DFT results

1. aminated monoclinic HfO2(001), with 3.8 bridging NH2 and 3.8 bridging OH per nm², reaction O-H* + Hf(NMe2)4 → O-Hf(NMe2)3* + HNMe2 (Hf(NMe2)4 = tetrakis(dimethylamido)hafnium), 1.06 nm² cell: r²SCAN+rVV10 (remark: crowded by its periodic images; the slab has a lower form) Bader charge on the reacting H atom in the transition state 0.56 e, Bader charge on the reacting Hf atom in the transition state 2.50 e, Bader charge on the reacting N atom in the transition state -1.22 e
2. a-SiO<sub>2</sub> with an OH site density of 4.1 sites/nm², reaction O-H* + Mn(EtCp)2 → O-Mn(EtCp)* + EtCpH (Mn(EtCp)2 = bis(ethylcyclopentadienyl)manganese), 1.45 nm² cell: r²SCAN+rVV10 (remark: one patch of a glass that a learned potential made; the slab has a lower form) Bader charge on the reacting H atom in the transition state 0.47 e, Bader charge on the reacting Mn atom in the transition state 1.33 e
3. wurtzite-type CoO(0001) surface with a bridging OH coverage of 5.7 nm⁻² (model of the native oxide of Co), reaction [C4H9O3P]H* + MoCl5 → [C4H9O3P]MoCl4* + HCl at a full inhibitor layer of butylphosphonic acid (bound by BuPO3H2 → PC4H10O3* + H*; 2.8 per nm²), 1.40 nm² cell: r²SCAN+rVV10 (remark: an unconfirmed saddle; its electronic state is in doubt) Bader charge on the reacting H atom in the transition state 0.46 e, Bader charge on the reacting Mo atom in the transition state 2.02 e, Bader charge on the reacting Cl atom in the transition state -0.52 e
4. clean W(110) surface, reaction [C3H2N2]H* + Hf(NMe2)4 → [C3H2N2]Hf(NMe2)3* + HNMe2 (Hf(NMe2)4 = tetrakis(dimethylamido)hafnium) at a full inhibitor layer of imidazole (bound by imidazole → C3H3N2* + ½ H2; 6.1 per nm²), 1.48 nm² cell: r²SCAN+rVV10 Bader charge on the reacting H atom in the transition state 0.41 e, Bader charge on the reacting Hf atom in the transition state 2.43 e